r2SCAN+rVV10 gives the band of the twist of NH2 bonded to Mo and N (mixed with the rock of NH2 bonded to Mo and N; one mode per cell) at the reacting site after the step N2H4 → NHNH2* + H* (N2H4 dissociates at a bond to H) on clean (110) surface of molybdenum (in-plane cell area of 1.1 nm²) (remark: such values missed their lab check in r2SCAN+rVV10; the product may have lower forms) a harmonic vibrational frequency of 1229 1/cm and a harmonic wavenumber after deuteration (H → D) of 930 1/cm.
r2SCAN+rVV10 predicts that the band of the Mo-N stretch of N bonded to Mo and Si (mixed with the Si-N stretch of N bonded to Mo and Si; twist of NH2 bonded to two Si; one mode per cell) at the reacting site after the step N-H* + MoF6 → N-MoF5* + HF on β-Si3N4(0001) surface terminated with 6.0 NH2 and 6.0 NH per nm² (in-plane cell area of 1.5 nm²) (remark: such values missed their lab check in r2SCAN+rVV10; other bonds also changed, which the equation doesn't show; the product may have lower forms) has a harmonic vibrational frequency of 1107 1/cm.
DFT (r2SCAN) predicts that B on In's site next to interstitial H in zinc-blende InP in F-43m (charge -1, C3v symmetry, local vibrational mode: the 5th highest of 7 found about its light atoms, mostly of atoms other than the defect's H and B, degenerate, in a phonon gap) (remark: its lab check passed, but had no case like this; the defect has a further local mode, which wasn't calculated) has a harmonic frequency of 283 1/cm.
DFT-PBEsol predicts that the band of the antisymmetric C-H stretch of CH2 bonded to C and Zn (mixed with the antisymmetric C-H stretch of CH3 bonded to C; one mode per cell) at the reacting site before the step ZnEt* → Zn* + Et* (earlier: ZnEt2 dissociates at its bond to Et) on clean (0001) surface of ruthenium (in-plane cell area of 1.0 nm²) (remark: such values missed their lab check in r2SCAN+rVV10) has a harmonic vibrational frequency of 3015 1/cm.
rev-vdW-DF2 predicts that the band of the O-H stretch of weakly hydrogen-bonded OH bonded to Ga and In (one mode per cell) at the reacting site before the step O-H* + O-SiH3* → (O)2SiH2* + H2 (earlier: SiH3(NiPr2) binds at O-H and loses NiPr2 as HNiPr2) on a-InGaZnO4 with 6.9 surface OH sites per nm² (in-plane cell area of 1.2 nm²) (remark: such values missed their lab check in r2SCAN+rVV10; one small patch, and a learned potential made the glass) has a harmonic vibrational frequency of 3545 1/cm.
DFT-PBEsol gives the band of the Ir-C stretch of CH2 bonded to C and Ir (mixed with the skeletal bend at CH bonded to two C, Ir and Pt; skeletal bend at C bonded to three C and Pt; one mode per cell) at the reacting site after the step Pt(MeCp)Me3 → C9H15Pt* + H* (Pt(MeCp)Me3 dissociates at a C-H bond of the ring's methyl) on bare Ir(111) (1.0 nm² cell) (remark: such values missed their lab check in r2SCAN+rVV10; the product may have lower forms) a harmonic vibrational frequency of 474 1/cm.
DFT-PBEsol gives the band of the antisymmetric Zn-O stretch of O bonded to Mo and three Zn (mixed with the antisymmetric Mo-O stretch of O bonded to Mo and three Zn; the higher in wavenumber of 2 such; one mode per cell) at the reacting site after the step MoO2Cl2 → MoO2Cl* + Cl* on bare wurtzite ZnO(10-10) (1.3 nm² cell) (remark: such values missed their lab check in r2SCAN+rVV10; the product may have lower forms; less sure, as it couples to atoms that were held) a harmonic vibrational frequency of 474 1/cm.
rev-vdW-DF2 predicts that the band of the antisymmetric deformation of CH3 bonded to C (mixed with the bend of CH bonded to two C and Ru; 3 modes per cell) at the reacting site before the step O-H* + O-Ru(EtCp)* → (O)2Ru* + EtCpH (earlier: Ru(EtCp)(dmpd) binds at O-H and loses dmpd as Hdmpd; dmpd = 2,4-dimethylpentadienyl) on a-SiO2 with 4.1 surface OH sites per nm² (in-plane cell area of 1.5 nm²) (remark: such values missed their lab check in r2SCAN+rVV10; one small patch, and a learned potential made the glass) has a harmonic freq. (intensity-weighted avg.) of 1449 1/cm.
rev-vdW-DF2 gives the band of the bend of OH bonded to three Al (the 3rd highest in wavenumber of 4 such; one mode per cell) at the reacting site after the step O-H* + SiMe3(NMe2) → O-SiMe3* + HNMe2 on hydroxylated α-Al2O3(1-102) slab bearing 4.1 terminal and 4.1 bridged OH per square nanometer of surface (in-plane cell area of 1.2 nm²) (remark: such values missed their lab check in r2SCAN+rVV10; the product may have lower forms) a harmonic vibrational frequency of 1090 1/cm.
HSE06 at r2SCAN's lattice gives a N dopant on an O site adjacent to a N dopant on an O site in rutile stannic oxide (charge +2, C1 symmetry, local vibrational mode: the only one, mainly a stretch of N-N) (remark: its lab check passed, but had no case like this) a harmonic frequency of 1397 1/cm.
DFT-PBEsol predicts that the band of the O-H stretch of OH bonded to two Hf (the lower in wavenumber of 2 such; one mode per cell) at the reacting site before the step O-H* + O-HfCl3* → (O)2HfCl2* + HCl (earlier: HfCl4 binds at O-H and loses Cl as HCl) on a-HfO2 with 6.7 surface OH sites per nm² (in-plane cell area of 1.2 nm²) (remark: such values missed their lab check in r2SCAN+rVV10; one small patch, and a learned potential made the glass) has a harmonic vibrational frequency of 3632 1/cm.
r2SCAN+rVV10 gives the band of the C-C stretch of CH bonded to two C and W (mixed with the bend of CH bonded to two C and three W; the lower in wavenumber of 2 such; 2 modes per cell) at the reacting site after the step RuCp2 → Ru(C5H5)* + C5H5* on clean (110) surface of tungsten (in-plane cell area of 1.1 nm²) (remark: such values missed their lab check in r2SCAN+rVV10; the product may have lower forms) a harmonic freq. (intensity-weighted avg.) of 955 1/cm and a harmonic wavenumber after deuteration (H → D) of 907 1/cm.
r2SCAN+rVV10 gives the band of the bend of GeH bonded to three Si (2 modes per cell) at the reacting site before the step O-H* + MoO2Cl2 → O-MoO2Cl* + HCl on Si0.5Ge0.5(100), with OH on each dimer's Si and H on its Ge, on alternate sides of the row (in-plane cell area of 1.2 nm²) (remark: one random arrangement of the alloy) a harmonic freq. (intensity-weighted avg.) of 563 1/cm and a harmonic wavenumber after deuteration (H → D) of 403 1/cm.
DFT (r2SCAN) predicts that a Si antisite on the C site adjacent to a Si antisite on the C site in 4H-silicon carbide in P6_3mc (4H polytype, charge 0, Cs symmetry, local vibrational mode: the 5th highest of 5, in a phonon gap) (remark: its lab check passed, but had no case like this) has a harmonic frequency of 650 1/cm and a harmonic vibrational frequency with silicon-30 substituted for the defect's silicon-28 atom of 645 1/cm.
DFT (r2SCAN) gives a Ge dopant on an Y site adjacent to a Si dopant on an Y site in cubic yttrium(III) oxide in Ia-3 (charge 0, C1 symmetry, local vibrational mode: the 3rd highest of 4, mainly a stretch of O-Si) (remark: its lab check passed, but had no case like this) a harmonic frequency of 767 1/cm and a harmonic vibrational frequency with silicon-30 substituted for the defect's silicon-28 atom of 759 1/cm.
DFT-PBEsol predicts that the band of the torsion of SH2 bonded to Zn (one mode per cell) at the reacting site after the step S-H* + MoO2Cl2 → S-MoO2Cl* + HCl on zinc-blende ZnS(110), with one H2S for each top Zn, a third of them split into SH and H (1.2 nm² cell) (remark: the product may have lower forms; less sure, as it couples to atoms that were held) has a harmonic vibrational frequency of 352 1/cm.